1. La2Ti13Se12 in P1, middle pair: r2SCAN shortest distance between the two La atoms 3.842 Å